Calculated properties

HSE06 predicts that a neutral oxygen self-interstitial (O_i) in V6WO12 (vanadium tungsten oxide) [R-3, no. 148] (38-atom supercell) (remark: doubtful: the average over energy may be far from the value at the Fermi level itself, and can even change the other way) has a density of states within about 0.4 eV of the Fermi energy of 0.092 states/eV per atom and a spin polarisation of the electronic states near the Fermi level of 100 %.
HSE12s gives zirconium substituting for cerium (Zr_Ce) in CeCoGe3 (cerium cobalt germanide) [I4mm, no. 107] (substitution level 1/5) (remark: doubtful: the cells may be in different spin or electronic states, so their differences needn't come from the stated change) a density of states within about 0.4 eV of the Fermi energy of 0.500 states/eV per atom.
v2-sregTM predicts that aluminum substituting for cobalt (Al_Co) (site 3 of 4) in Co4Ni3Cu3 intermetallic [P3m1, no. 156] (25% Al doping) has a density of states within about 0.4 eV of the Fermi energy of 0.876 states/eV per atom, a spin polarisation of the electronic states near the Fermi level of -46.71 %, a total spin magnetic moment of the cell of 5.699 μB and a largest on-site spin moment of 1.767 μB.
LDA gives cobalt substituting for silicon (Co_Si) (site 2 of 2) in dipalladium silicide [P31m, no. 157] (substitution level 1/9) a density of states within about 0.4 eV of the Fermi energy of 0.406 states/eV per atom, a spin polarisation of the electronic states near the Fermi level of -23.69 %, a total spin magnetic moment of the cell of 2.808 μB and a largest on-site spin moment of 1.877 μB.
r2SCAN+SOC predicts that Pt2Cu3 intermetallic [Pm, no. 6] has a density of states within about 0.4 eV of the Fermi energy of 0.534 states/eV per atom.
HSE06 gives Sc2AgSi2 (scandium silver silicide) [P4/mbm, no. 127] a density of states within about 0.4 eV of the Fermi energy of 0.368 states/eV per atom.
HSE06 gives Sb substituting for Sn (6-fold site) in CuMn2Sn2 [P2/c] (1 in 12) a density of states within about 0.4 eV of the Fermi energy of 0.320 states/eV per atom, a spin polarisation of the electronic states near the Fermi level of -10.19 %, a total spin magnetic moment of the cell of 44.66 μB and a largest on-site spin moment of 4.017 μB.
HISS predicts that neutral interstitial oxygen (O_i) in Y3Zn4Ga4 intermetallic [C2/m, no. 12] (33-atom supercell) has a density of states within about 0.4 eV of the Fermi energy of 0.177 states/eV per atom.
PBEsol gives tungsten substituting for tantalum (W_Ta) in a sheet of PtTa2Se6 (platinum tantalum selenide) (substitution level 1/6) a density of states within about 0.4 eV of the Fermi energy of 0.200 states/eV per atom.
PBEsol gives lead substituting for gallium (Pb_Ga) in TiCoPdGa intermetallic [I-4m2, no. 119] (substitution level 1/8) a density of states within about 0.4 eV of the Fermi energy of 0.668 states/eV per atom.
r2SCAN+SOC gives MgHf2C [R-3m] a density of states within about 0.4 eV of the Fermi energy of 0.422 states/eV per atom.
LDA predicts that chlorine substituting for boron (Cl_B) in dichromium boride [I4/mcm, no. 140] (12.5% Cl doping) has a density of states within about 0.4 eV of the Fermi energy of 0.834 states/eV per atom.
HSE06 predicts that lead substituting for indium (Pb_In) in Au2Zn2In intermetallic [I4/mmm, no. 139] (substitution level 1/5) has a density of states within about 0.4 eV of the Fermi energy of 0.267 states/eV per atom.
HSE06 gives selenium substituting for tellurium (Se_Te) (5-fold site) in a sheet of InSbTe2 (substitution level 1/16) a density of states within about 0.4 eV of the Fermi energy of 0.252 states/eV per atom.
r2SCAN predicts that Zr2Ir2AlGa3 intermetallic [Cm, no. 8] has a density of states within about 0.4 eV of the Fermi energy of 0.426 states/eV per atom and a mixing enthalpy with respect to Cmcm ZrIrGa2 and Cmcm ZrIrAl2 of -2.864 meV per atom.
r2SCAN+rVV10 predicts that iridium substituting for cobalt (Ir_Co) in TaCoCuAl intermetallic [P4mm, no. 99] (substitution level 1/8) has a density of states within about 0.4 eV of the Fermi energy of 0.570 states/eV per atom.